Computed values

At the HSE06+D3(BJ) level, a chlorine atom occupying a selenium lattice site (site 4 of 5) in Ga7AlTe3Se5 (space group P3m1, trigonal) (doped with 6.67% chlorine) (remark: doubtful) shows a total spin moment m_s of the cell of 1 μ_B.